Relaxed structures from a DFT study of Cr on Zn's site in Zn2SnO4 (P4122)

They can include metastable forms and reference structures, such as a clean host or a free molecule. Learned potentials proposed many of the starting structures, and made any amorphous part.

A periodic cell (CrO64Sn16Zn31, charge +4), relaxed in r2SCAN with forces of up to 0.17 eV/Å left:
112
Lattice="6.133 6.133 -8.6148 6.133 -6.133 -8.6148 -6.133 6.133 -8.6148" pbc="T T T"
O 5.998 4.649 -23.657
Zn 4.638 6.122 -23.557
O 4.541 3.193 -21.613
O 4.551 6.065 -21.553
O 7.693 3.209 -21.454
Sn 3.049 4.671 -21.5
Zn 6.114 4.739 -21.505
Sn 7.542 3.078 -19.39
O 2.932 4.524 -19.426
O 6.189 4.579 -19.437
O 2.827 1.516 -19.269
O 6.183 1.555 -19.298
O 9.074 1.578 -19.282
O 2.925 7.713 -19.297
Zn 4.604 4.628 -18.291
O 7.76 0.053 -17.276
O 10.933 0.181 -17.285
O 1.438 2.815 -17.286
O 7.723 2.955 -17.312
O 1.565 6.197 -17.297
O 1.579 9.086 -17.317
O 4.504 0.053 -17.186
O 1.332 0.181 -17.179
Zn 6.132 1.344 -17.23
Sn 3.116 1.495 -17.223
Sn 9.151 1.493 -17.239
O 4.542 2.956 -17.151
O 4.574 6.215 -17.164
Sn 3.069 7.572 -17.228
Zn 1.569 4.633 -16.128
Zn 1.522 10.57 -16.045
O 0.001 1.56 -15.422
O 9.437 1.516 -15.193
O 3.19 1.578 -15.181
O 6.08 1.556 -15.164
O 3.203 7.718 -15.158
Zn 4.739 -0.009 -15.067
Sn -1.431 3.116 -15.101
Sn 4.722 3.078 -15.073
Zn -1.376 6.165 -15.078
Zn 4.756 6.15 -15.082
O -0.055 7.736 -15.143
Sn -1.461 9.2 -15.075
O 3.177 -1.575 -14.991
O 6.06 -1.554 -15.017
O 9.328 -1.558 -14.975
O 3.211 4.549 -15
O -0.051 4.566 -15.035
O 6.075 4.579 -15.025
Zn 7.658 1.529 -13.972
Zn 1.561 7.684 -14.006
Zn 1.652 1.559 -13.936
O -1.557 3.165 -13.056
O 4.554 -2.929 -12.994
O 4.55 -0.057 -12.984
O 4.571 3.208 -13.008
Zn 6.15 4.738 -12.958
O -1.569 6.057 -12.998
O 4.595 6.071 -12.959
Sn 3.057 -1.433 -12.914
Zn 6.119 -1.371 -12.927
O 1.537 -0.063 -12.889
O 1.577 3.206 -12.852
O 7.722 3.192 -12.851
Sn 3.075 4.702 -12.934
Zn 0.011 4.763 -12.92
O 1.579 6.077 -12.864
O 7.687 -2.968 -12.793
O 7.698 -0.076 -12.849
Zn -1.528 7.663 -11.874
Zn 4.486 7.69 -11.907
Zn 4.571 1.55 -11.841
Zn -1.554 1.561 -11.813
O -3.198 4.575 -10.873
O 2.953 4.559 -10.857
O 2.92 -1.583 -10.847
O 6.18 -1.568 -10.813
Zn 1.375 0.017 -10.764
Zn 7.506 0.03 -10.768
Sn 1.433 3.07 -10.771
Sn 7.592 3.067 -10.774
O 0.07 4.578 -10.83
O 6.264 4.647 -10.806
Zn 1.39 6.124 -10.78
Sn 7.562 -3.017 -10.748
O 0.062 1.575 -10.714
O 2.928 1.585 -10.691
O 6.186 1.602 -10.704
O 6.132 -4.573 -10.428
Zn 4.607 4.436 -9.803
Zn 4.562 -1.501 -9.717
Zn -1.543 4.55 -9.7
O 1.556 0.081 -8.682
O 1.584 2.938 -8.705
Cr 6.133 -4.851 -8.615
O 4.692 -3.318 -8.563
O 4.566 0.063 -8.55
Zn -0.001 1.415 -8.616
Sn 3.061 1.438 -8.621
Zn 6.132 1.386 -8.616
O -1.585 2.938 -8.527
O 4.551 2.952 -8.531
Zn 1.528 -1.506 -7.558
Zn 1.539 4.551 -7.533
O 3.206 1.58 -6.551
O -0.064 1.576 -6.519
Sn -1.436 3.071 -6.46
O 3.199 -1.61 -6.421
Zn 1.552 1.56 -5.419
Sn 3.08 -1.464 -4.346
O 1.58 -0.069 -4.295
Zn 1.492 -0.011 -2.29

A periodic cell (CrO64Sn16Zn31, charge +4, atomic moments summing to 3.6 μB), relaxed in r2SCAN with forces of up to 0.18 eV/Å left:
112
Lattice="6.133 6.133 -8.6148 6.133 -6.133 -8.6148 -6.133 6.133 -8.6148" pbc="T T T"
O 6.04 4.609 -23.627
Zn 4.7 6.128 -23.644
O 4.551 3.193 -21.618
O 4.566 6.074 -21.581
O 7.699 3.216 -21.453
Sn 3.068 4.679 -21.53
Zn 6.124 4.735 -21.527
Zn 4.573 7.687 -20.438
Sn 7.558 3.064 -19.381
O 2.936 4.548 -19.448
O 6.196 4.58 -19.443
O 2.878 1.537 -19.285
O 6.181 1.559 -19.307
O 9.061 1.573 -19.298
O 2.92 7.699 -19.294
Zn 4.597 4.592 -18.293
O 1.472 2.845 -17.296
O 7.735 2.932 -17.309
O 1.557 6.185 -17.291
O 1.574 9.079 -17.313
O 4.538 0.039 -17.169
O 1.416 0.153 -17.231
O 10.849 0.155 -17.234
Sn 3.079 1.435 -17.22
Zn 6.132 1.36 -17.23
Sn 9.183 1.436 -17.243
O 4.528 2.931 -17.153
O 4.581 6.207 -17.162
Sn 3.059 7.571 -17.223
Zn 7.665 4.593 -16.169
Zn 1.554 4.588 -16.133
Zn 1.53 10.691 -16.117
O -0.005 1.598 -15.327
O 9.388 1.536 -15.177
O 3.203 1.573 -15.165
O 6.084 1.559 -15.153
O -0.059 7.709 -15.155
O 3.203 7.708 -15.156
Zn 4.748 0.002 -15.064
Sn -1.461 3.087 -15.077
Sn 4.705 3.064 -15.081
Zn -1.397 6.149 -15.079
Zn 4.733 6.137 -15.074
Sn -1.449 9.207 -15.073
O 3.188 -1.566 -14.994
O 6.067 -1.566 -15.005
O 9.333 -1.562 -14.993
O -0.071 4.565 -15.022
O 3.208 4.561 -15
O 6.068 4.579 -15.019
Zn 7.686 1.543 -13.996
Zn 1.591 1.562 -13.998
Zn 1.552 7.692 -14.001
O 4.563 -2.925 -12.997
O 4.568 -0.059 -12.978
O -1.567 3.183 -13.026
O 4.564 3.215 -13.009
O -1.562 6.058 -12.995
O 4.586 6.088 -12.978
Sn 3.058 -1.426 -12.921
Zn 6.125 -1.399 -12.924
O 7.692 -0.076 -12.853
O 1.544 -0.046 -12.87
O 1.569 3.207 -12.851
Zn 0.005 4.735 -12.923
Sn 3.073 4.707 -12.928
Zn 6.139 4.736 -12.935
O 1.563 6.074 -12.87
O 7.698 -2.95 -12.821
O 7.714 3.194 -12.844
Zn 4.58 1.559 -11.846
Zn -1.554 7.674 -11.85
Zn 4.541 7.695 -11.849
O -3.202 4.57 -10.856
O 2.943 4.566 -10.854
Sn 7.592 -3.048 -10.771
O 2.923 -1.572 -10.848
O 6.202 -1.569 -10.826
Zn 1.398 0.004 -10.773
Zn 7.528 0.015 -10.768
Sn 1.451 3.074 -10.771
Sn 7.578 3.074 -10.775
O 0.064 4.568 -10.842
O 6.224 4.608 -10.836
Zn 1.383 6.134 -10.783
O 0.061 1.561 -10.694
O 2.927 1.575 -10.69
O 6.19 1.575 -10.691
O 6.137 -4.537 -10.522
Zn 4.577 -1.544 -9.716
Zn -1.547 4.562 -9.704
Zn 4.601 4.557 -9.731
O 1.55 0.075 -8.686
O 1.571 2.923 -8.698
O 1.593 6.172 -8.678
Cr 6.131 -4.714 -8.616
O 4.658 -3.288 -8.552
O 4.574 0.052 -8.556
Zn -0.001 1.425 -8.616
Sn 3.072 1.438 -8.623
Zn 6.132 1.405 -8.616
O -1.574 2.924 -8.535
O 4.556 2.947 -8.535
Zn 1.545 4.561 -7.529
O 3.21 1.567 -6.552
O -0.064 1.561 -6.538
Sn -1.454 3.073 -6.462
O 3.194 -1.585 -6.401
Zn 1.558 1.554 -5.409
Sn 3.063 -1.453 -4.319
O 1.565 -0.059 -4.267
Zn 1.431 -0.006 -2.202

A periodic cell (CrO64Sn16Zn31, charge +2, atomic moments summing to 1.8 μB), relaxed in r2SCAN with forces of up to 0.17 eV/Å left:
112
Lattice="6.133 6.133 -8.6148 6.133 -6.133 -8.6148 -6.133 6.133 -8.6148" pbc="T T T"
Zn 4.703 6.121 -23.65
O 6.035 4.598 -23.64
O 4.538 3.196 -21.618
O 4.559 6.08 -21.591
O 7.697 3.205 -21.45
Zn 6.12 4.745 -21.526
Zn 4.57 7.689 -20.438
O 2.93 4.539 -19.456
Sn 7.553 3.064 -19.383
O 6.188 4.566 -19.436
O 2.864 1.534 -19.284
O 6.176 1.559 -19.307
O 9.055 1.566 -19.294
O 2.917 7.708 -19.296
Zn 4.586 4.593 -18.297
O 7.724 0.039 -17.281
O 1.474 2.842 -17.294
O 7.741 2.927 -17.311
O 1.561 6.18 -17.29
O 1.572 9.074 -17.315
O 4.527 0.039 -17.182
O 10.838 0.147 -17.228
O 1.406 0.154 -17.216
Cr 0.007 1.42 -17.236
Sn 3.08 1.437 -17.221
Zn 6.13 1.351 -17.229
Sn 9.185 1.429 -17.242
O 4.52 2.93 -17.151
O 4.558 6.194 -17.171
Sn 3.059 7.565 -17.224
Zn 7.666 4.592 -16.17
Zn 1.558 4.596 -16.131
Zn 1.529 10.662 -16.112
O -0.019 1.588 -15.319
O 9.379 1.546 -15.178
O 3.198 1.567 -15.169
O 6.077 1.559 -15.152
O 3.197 7.705 -15.157
Zn 4.755 -0.012 -15.066
Sn -1.464 3.089 -15.072
Sn 4.703 3.066 -15.076
Zn -1.382 6.149 -15.077
Zn 4.75 6.138 -15.078
O -0.061 7.709 -15.135
Sn -1.448 9.196 -15.078
O 3.186 -1.577 -14.998
O 6.065 -1.571 -15.019
O 9.331 -1.567 -14.998
O 3.2 4.544 -14.993
O -0.072 4.553 -15.032
O 6.066 4.568 -15.026
Zn 7.682 1.55 -13.994
Zn 1.591 1.559 -13.988
Zn 1.555 7.688 -14.001
O 4.553 -2.934 -12.999
O 4.555 -0.065 -12.976
O -1.577 3.185 -13.025
O 4.559 3.203 -13.009
O -1.577 6.063 -12.983
O 4.572 6.073 -12.961
Sn 3.055 -1.439 -12.925
Zn 6.121 -1.375 -12.928
Sn 9.197 -1.441 -12.922
O 1.548 -0.059 -12.889
O 7.698 -0.069 -12.865
Sn 3.066 4.693 -12.922
Zn 6.131 4.747 -12.936
Zn -0.001 4.758 -12.921
O 1.566 6.069 -12.872
O 7.697 -2.948 -12.819
O 1.567 3.199 -12.85
O 7.712 3.202 -12.841
Zn -1.557 7.676 -11.852
Zn 4.522 7.689 -11.864
Zn 4.566 1.552 -11.844
O 2.924 -1.589 -10.853
O -3.212 4.568 -10.852
Sn 7.583 -3.044 -10.771
O 6.193 -1.581 -10.818
Zn 1.369 0.004 -10.771
Zn 7.5 0.017 -10.772
Sn 1.431 3.062 -10.772
Sn 7.566 3.066 -10.769
O 0.056 4.563 -10.829
O 2.934 4.556 -10.85
O 6.223 4.611 -10.814
Zn 1.366 6.123 -10.782
O 0.055 1.565 -10.716
O 2.922 1.572 -10.691
O 6.183 1.579 -10.711
O 6.127 -4.543 -10.521
Zn 4.568 -1.54 -9.714
Zn -1.554 4.541 -9.695
Zn 4.586 4.547 -9.723
O 1.564 0.062 -8.679
O 1.575 2.919 -8.706
O 4.664 -3.296 -8.552
O 4.561 0.046 -8.559
Zn -0.006 1.375 -8.615
Sn 3.065 1.433 -8.622
Zn 6.127 1.372 -8.615
O -1.586 2.92 -8.528
O 4.552 2.942 -8.534
Zn 1.542 4.542 -7.54
O 3.204 1.574 -6.552
O -0.066 1.566 -6.516
Sn -1.444 3.06 -6.462
O 3.19 -1.59 -6.397
Zn 1.554 1.558 -5.412
Sn 3.06 -1.444 -4.317
O 1.562 -0.053 -4.261
Zn 1.427 -0.011 -2.207

A periodic cell (CrO64Sn16Zn31, atomic moments summing to 2 μB), relaxed in r2SCAN with forces of up to 0.12 eV/Å left:
112
Lattice="6.133 6.133 -8.6148 6.133 -6.133 -8.6148 -6.133 6.133 -8.6148" pbc="T T T"
Zn 4.746 6.125 -23.677
O 6.067 4.58 -23.64
O 4.551 3.208 -21.62
O 4.569 6.085 -21.595
O 7.704 3.207 -21.454
Zn 6.133 4.758 -21.535
Zn 4.572 7.691 -20.443
O 2.924 4.549 -19.463
Sn 7.563 3.068 -19.386
O 6.19 4.57 -19.439
O 2.905 1.568 -19.295
O 6.188 1.563 -19.311
O 9.062 1.574 -19.295
O 2.921 7.709 -19.298
Zn 4.577 4.584 -18.307
O 7.716 0.043 -17.282
O 1.463 0.135 -17.253
O 1.484 2.871 -17.303
O 7.734 2.931 -17.311
O 1.567 6.182 -17.288
O 1.576 9.069 -17.316
O 4.547 0.043 -17.18
O 10.8 0.135 -17.211
Sn 3.074 1.429 -17.229
Zn 6.132 1.359 -17.23
Sn 9.19 1.429 -17.234
O 4.53 2.931 -17.151
O 4.563 6.191 -17.175
Sn 3.065 7.568 -17.225
Zn 1.548 10.704 -16.15
Zn 1.558 4.585 -16.139
O -0.039 1.564 -15.225
O 3.202 1.574 -15.168
O 9.359 1.568 -15.168
O 3.205 7.707 -15.158
Zn 4.753 -0.002 -15.071
O 6.077 1.564 -15.15
Sn -1.441 3.075 -15.056
Sn 4.701 3.069 -15.077
Zn -1.377 6.14 -15.075
Zn 4.755 6.139 -15.078
O -0.055 7.699 -15.138
Sn -1.43 9.198 -15.077
O 3.198 -1.573 -15
O 6.07 -1.563 -15.019
O 9.347 -1.564 -15.003
O -0.062 4.562 -15.022
O 3.201 4.553 -14.996
O 6.073 4.571 -15.023
Zn 1.571 1.558 -14.001
Zn 7.687 1.561 -14.003
Zn 1.561 7.694 -14.004
O 4.559 -2.929 -13.002
O 4.561 -0.056 -12.978
O -1.575 3.201 -13.003
O 4.559 3.206 -13.009
O -1.57 6.078 -12.977
O 4.569 6.078 -12.972
Sn 3.063 -1.435 -12.925
Zn 6.129 -1.365 -12.926
Sn 9.201 -1.428 -12.928
O 1.562 -0.054 -12.876
O 7.701 -0.056 -12.87
Sn 3.068 4.697 -12.923
Zn 0.002 4.768 -12.921
Zn 6.131 4.757 -12.927
O 1.57 6.077 -12.869
O 7.706 -2.932 -12.844
O 1.571 3.204 -12.846
O 7.713 3.209 -12.842
Zn 4.57 1.56 -11.843
Zn -1.556 7.693 -11.843
Zn 4.56 7.69 -11.846
O 2.93 -1.58 -10.852
Sn 7.572 -3.06 -10.791
O 6.193 -1.573 -10.826
Zn 1.376 0.004 -10.77
Zn 7.507 0.006 -10.772
Sn 1.434 3.066 -10.771
Sn 7.56 3.065 -10.77
O -3.216 4.569 -10.845
O 0.06 4.57 -10.829
O 2.933 4.561 -10.849
O 6.195 4.578 -10.823
Zn 1.378 6.131 -10.777
O 0.057 1.566 -10.712
O 2.925 1.574 -10.689
O 6.186 1.565 -10.709
O 6.169 -4.57 -10.622
Zn 4.573 -1.548 -9.708
Zn -1.555 4.554 -9.7
Zn 4.582 4.571 -9.698
O 1.568 0.059 -8.673
O 1.575 2.923 -8.701
Cr 6.131 -4.659 -8.616
O 4.564 0.048 -8.56
Zn -0.001 1.373 -8.615
Sn 3.068 1.435 -8.621
Zn 6.132 1.37 -8.615
O 4.646 -3.262 -8.544
O -1.577 2.924 -8.533
O 4.556 2.937 -8.532
Zn 1.553 -1.548 -7.54
Zn 1.552 4.553 -7.533
O -0.058 1.567 -6.52
O 3.21 1.576 -6.549
Sn -1.437 3.065 -6.462
O 3.206 -1.585 -6.385
Zn 1.56 1.559 -5.404
Sn 3.063 -1.427 -4.306
O 1.562 -0.048 -4.253
Zn 1.383 -0.009 -2.171

A periodic cell (CrO64Sn16Zn31, charge +1, atomic moments summing to 2.7 μB), relaxed in r2SCAN with forces of up to 0.19 eV/Å left:
112
Lattice="6.133 6.133 -8.6148 6.133 -6.133 -8.6148 -6.133 6.133 -8.6148" pbc="T T T"
Zn 4.74 6.12 -23.677
O 6.059 4.572 -23.64
O 4.544 3.203 -21.622
O 4.559 6.075 -21.593
Zn 6.127 4.751 -21.534
O 7.701 3.201 -21.449
Zn 4.568 7.685 -20.444
O 2.921 4.544 -19.461
Sn 7.561 3.063 -19.382
O 6.189 4.563 -19.437
O 2.901 1.565 -19.29
O 6.185 1.561 -19.313
O 9.06 1.572 -19.296
O 2.917 7.706 -19.297
Zn 4.575 4.582 -18.307
O 7.716 0.044 -17.28
O 1.485 2.869 -17.308
O 7.734 2.927 -17.311
O 1.563 6.181 -17.285
O 1.573 9.066 -17.316
O 4.542 0.044 -17.183
O 1.463 0.133 -17.25
O 10.791 0.132 -17.213
Sn 3.067 1.427 -17.227
Zn 6.13 1.358 -17.229
Sn 9.189 1.428 -17.236
O 4.522 2.927 -17.152
O 4.557 6.189 -17.176
Sn 3.06 7.566 -17.226
Zn 7.678 4.581 -16.156
Zn 1.551 4.582 -16.14
Zn 1.541 10.701 -16.149
O -0.048 1.563 -15.221
O 3.195 1.571 -15.167
O 9.353 1.565 -15.172
O 3.199 7.705 -15.159
Zn 4.745 -0.007 -15.072
O 6.07 1.561 -15.147
Sn -1.45 3.072 -15.054
Sn 4.693 3.062 -15.08
Zn -1.384 6.136 -15.075
Zn 4.748 6.133 -15.077
O -0.063 7.696 -15.134
Sn -1.438 9.194 -15.077
O 3.193 -1.58 -14.997
O 6.063 -1.568 -15.022
O 9.339 -1.569 -14.998
O 3.196 4.546 -14.996
O -0.069 4.557 -15.023
O 6.064 4.563 -15.025
Zn 1.565 1.554 -13.998
Zn 7.683 1.56 -14.001
Zn 1.556 7.689 -14.002
O 4.551 -2.931 -13.006
O 4.555 -0.064 -12.978
O -1.58 3.195 -13.003
O 4.553 3.199 -13.012
O -1.576 6.072 -12.975
O 4.565 6.073 -12.971
Sn 3.055 -1.439 -12.923
Zn 6.126 -1.37 -12.927
Sn 9.192 -1.438 -12.923
O 1.556 -0.061 -12.877
O 7.698 -0.06 -12.872
Sn 3.066 4.694 -12.926
Zn -0.004 4.763 -12.92
Zn 6.126 4.751 -12.928
O 1.566 6.071 -12.87
O 7.7 -2.938 -12.843
O 1.57 3.201 -12.841
O 7.709 3.205 -12.839
Zn 4.567 1.553 -11.844
Zn -1.56 7.688 -11.844
Zn 4.56 7.688 -11.85
O 2.925 -1.586 -10.852
O 2.927 4.554 -10.852
Sn 7.57 -3.062 -10.793
O 6.19 -1.577 -10.824
Zn 1.371 -0.001 -10.77
Zn 7.503 0.002 -10.772
Sn 1.429 3.058 -10.767
Sn 7.558 3.061 -10.769
O -3.219 4.565 -10.85
O 0.058 4.565 -10.826
O 6.194 4.572 -10.822
Zn 1.375 6.127 -10.776
O 0.053 1.561 -10.713
O 2.922 1.571 -10.689
O 6.184 1.562 -10.711
O 6.17 -4.57 -10.625
Zn 4.57 -1.548 -9.707
Zn -1.558 4.551 -9.699
Zn 4.578 4.569 -9.7
O 1.564 0.056 -8.671
O 1.572 2.922 -8.7
Cr 6.126 -4.661 -8.615
O 4.558 0.049 -8.561
Zn -0.005 1.37 -8.615
Sn 3.061 1.434 -8.621
Zn 6.128 1.369 -8.615
O 4.637 -3.262 -8.539
O -1.583 2.921 -8.533
O 4.549 2.933 -8.532
Zn 1.547 4.553 -7.535
O 3.205 1.573 -6.551
O -0.065 1.562 -6.517
Sn -1.442 3.058 -6.465
O 3.199 -1.589 -6.387
Zn 1.557 1.553 -5.404
Sn 3.062 -1.437 -4.311
O 1.561 -0.057 -4.255
Zn 1.38 -0.012 -2.171

A periodic cell (CrO64Sn16Zn31, charge +3, atomic moments summing to 0.9 μB), relaxed in r2SCAN with forces of up to 0.21 eV/Å left:
112
Lattice="6.133 6.133 -8.6148 6.133 -6.133 -8.6148 -6.133 6.133 -8.6148" pbc="T T T"
O 6.015 4.625 -23.643
Zn 4.668 6.13 -23.635
O 4.54 3.195 -21.616
O 4.563 6.08 -21.587
O 7.689 3.213 -21.456
Sn 3.061 4.688 -21.524
Zn 6.118 4.741 -21.518
Zn 4.571 7.69 -20.435
Sn 7.547 3.073 -19.382
O 2.932 4.536 -19.449
O 6.189 4.573 -19.435
O 2.858 1.526 -19.289
O 6.18 1.559 -19.31
O 9.052 1.573 -19.299
O 2.919 7.712 -19.296
Zn 4.593 4.598 -18.292
O 1.471 2.837 -17.286
O 7.738 2.931 -17.31
O 1.557 6.185 -17.29
O 1.576 9.079 -17.308
O 4.529 0.034 -17.18
O 1.413 0.146 -17.218
O 10.848 0.154 -17.249
Zn 6.129 1.347 -17.231
Sn 3.083 1.43 -17.22
Sn 9.176 1.427 -17.243
O 4.522 2.93 -17.158
O 4.575 6.207 -17.17
Sn 3.061 7.566 -17.228
Zn 7.665 4.595 -16.172
Zn 1.556 4.597 -16.134
Zn 1.52 10.66 -16.101
O -0.005 1.593 -15.347
O 9.401 1.528 -15.174
O 3.202 1.569 -15.165
O 6.077 1.557 -15.154
O 3.204 7.71 -15.159
Zn 4.746 -0.007 -15.068
Sn -1.458 3.096 -15.089
Sn 4.71 3.068 -15.086
Zn 4.752 6.14 -15.078
Zn -1.383 6.157 -15.076
O -0.061 7.721 -15.145
Sn -1.451 9.206 -15.079
O 3.181 -1.576 -14.992
O 6.058 -1.564 -15.016
O 9.327 -1.565 -14.991
O 3.203 4.548 -15.002
O -0.073 4.559 -15.034
O 6.068 4.571 -15.031
Zn 7.671 1.537 -13.991
Zn 1.604 1.559 -13.979
Zn 1.555 7.693 -14.009
O 4.552 -2.931 -12.994
O 4.554 -0.06 -12.977
O -1.57 3.181 -13.032
O 4.565 3.214 -13.011
O -1.573 6.067 -12.992
O 4.586 6.079 -12.969
Sn 3.052 -1.431 -12.917
Zn 6.12 -1.372 -12.924
O 1.536 -0.052 -12.881
O 7.696 -0.068 -12.856
O 1.569 3.203 -12.859
Sn 3.069 4.704 -12.931
Zn 6.139 4.737 -12.949
Zn 0.002 4.765 -12.926
O 1.567 6.076 -12.875
O 7.692 -2.952 -12.819
O 7.716 3.194 -12.85
Zn -1.548 7.672 -11.856
Zn 4.518 7.692 -11.871
Zn 4.569 1.555 -11.844
O -3.205 4.568 -10.86
O 2.942 4.559 -10.857
Sn 7.58 -3.039 -10.763
O 2.921 -1.581 -10.847
O 6.196 -1.575 -10.817
Zn 1.372 0.004 -10.771
Zn 7.503 0.021 -10.772
Sn 1.433 3.07 -10.78
Sn 7.576 3.069 -10.77
O 0.065 4.569 -10.837
O 6.238 4.621 -10.822
Zn 1.372 6.129 -10.784
O 0.057 1.566 -10.707
O 2.92 1.579 -10.694
O 6.183 1.588 -10.707
O 6.131 -4.542 -10.51
Zn 4.571 -1.537 -9.717
Zn 4.601 4.529 -9.748
Zn -1.546 4.551 -9.704
O 1.549 0.072 -8.679
O 1.571 2.926 -8.705
O 1.592 6.169 -8.672
Cr 6.131 -4.746 -8.618
O 4.658 -3.299 -8.566
O 4.566 0.052 -8.56
Zn -0.003 1.406 -8.618
Sn 3.064 1.432 -8.625
Zn 6.128 1.382 -8.617
O -1.576 2.923 -8.534
O 4.548 2.946 -8.543
Zn 1.533 4.553 -7.537
O 3.206 1.58 -6.558
O -0.062 1.568 -6.53
Sn -1.443 3.069 -6.458
O 3.191 -1.597 -6.401
Zn 1.557 1.559 -5.415
Sn 3.064 -1.443 -4.327
O 1.56 -0.053 -4.264
Zn 1.448 -0.004 -2.214

A periodic cell (CrO64Sn16Zn31, charge +3, atomic moments summing to 2.7 μB), relaxed in r2SCAN with forces of up to 0.15 eV/Å left:
112
Lattice="6.133 6.133 -8.6148 6.133 -6.133 -8.6148 -6.133 6.133 -8.6148" pbc="T T T"
O 6.037 4.608 -23.636
Zn 4.701 6.127 -23.643
O 4.547 3.198 -21.618
O 4.564 6.079 -21.583
O 7.7 3.21 -21.453
Sn 3.067 4.685 -21.53
Zn 6.125 4.743 -21.526
Zn 4.572 7.69 -20.438
Sn 7.555 3.066 -19.383
O 2.936 4.545 -19.449
O 6.194 4.575 -19.438
O 2.876 1.539 -19.285
O 6.181 1.561 -19.308
O 9.059 1.572 -19.296
O 2.921 7.707 -19.295
Zn 4.595 4.592 -18.293
O 7.729 0.041 -17.286
O 1.471 2.843 -17.294
O 7.741 2.933 -17.311
O 1.56 6.186 -17.288
O 1.575 9.079 -17.313
O 4.535 0.041 -17.176
O 1.417 0.153 -17.229
O 10.848 0.154 -17.236
Sn 3.079 1.435 -17.222
Zn 6.132 1.356 -17.23
Sn 9.184 1.436 -17.241
O 4.523 2.931 -17.151
O 4.576 6.207 -17.168
Sn 3.059 7.569 -17.225
Zn 7.666 4.594 -16.17
Zn 1.556 4.591 -16.133
Zn 1.531 10.687 -16.118
O -0.005 1.596 -15.324
O 9.39 1.538 -15.177
O 3.205 1.571 -15.166
O 6.084 1.561 -15.153
O 3.204 7.71 -15.159
Zn 4.757 -0.003 -15.064
Sn -1.459 3.089 -15.077
Sn 4.708 3.066 -15.079
Zn 4.742 6.136 -15.074
Zn -1.385 6.151 -15.076
O -0.058 7.713 -15.149
Sn -1.446 9.206 -15.073
O 3.188 -1.571 -14.995
O 6.066 -1.569 -15.013
O 9.333 -1.562 -14.994
O -0.07 4.56 -15.029
O 3.206 4.555 -14.999
O 6.069 4.575 -15.024
Zn 7.687 1.547 -13.996
Zn 1.596 1.563 -13.994
Zn 1.556 7.691 -14.003
O 4.559 -2.928 -12.998
O 4.561 -0.061 -12.975
O -1.568 3.185 -13.027
O 4.563 3.209 -13.009
O -1.569 6.063 -12.988
O 4.581 6.085 -12.969
Sn 3.057 -1.432 -12.921
Zn 6.126 -1.382 -12.925
O 7.699 -0.07 -12.859
O 1.549 -0.049 -12.878
Sn 3.073 4.701 -12.927
Zn 6.138 4.743 -12.936
Zn 0.004 4.751 -12.922
O 1.569 6.072 -12.873
O 7.698 -2.948 -12.821
O 1.572 3.205 -12.85
O 7.717 3.198 -12.844
Zn 4.536 7.696 -11.853
Zn 4.576 1.557 -11.844
Zn -1.555 7.678 -11.85
O -3.202 4.57 -10.854
O 2.943 4.562 -10.853
Sn 7.59 -3.046 -10.771
O 2.925 -1.577 -10.849
O 6.202 -1.575 -10.819
Zn 1.389 0.003 -10.774
Zn 7.515 0.017 -10.771
Sn 1.444 3.071 -10.773
Sn 7.576 3.072 -10.775
O 0.064 4.564 -10.834
O 6.226 4.607 -10.827
Zn 1.374 6.13 -10.783
O 0.061 1.563 -10.701
O 2.926 1.577 -10.688
O 6.19 1.579 -10.699
O 6.137 -4.539 -10.523
Zn 4.576 -1.542 -9.715
Zn -1.546 4.558 -9.701
Zn 4.6 4.553 -9.731
O 1.554 0.075 -8.68
O 1.574 2.922 -8.7
Cr 6.131 -4.713 -8.615
O 4.659 -3.29 -8.553
O 4.57 0.053 -8.56
Zn -0.002 1.413 -8.616
Sn 3.072 1.438 -8.62
Zn 6.132 1.393 -8.616
O -1.575 2.922 -8.533
O 4.556 2.947 -8.535
Zn 1.543 4.557 -7.532
O 3.209 1.575 -6.552
O -0.062 1.563 -6.531
Sn -1.447 3.071 -6.46
O 3.194 -1.588 -6.4
Zn 1.559 1.557 -5.409
Sn 3.064 -1.447 -4.318
O 1.566 -0.054 -4.264
Zn 1.43 -0.007 -2.203
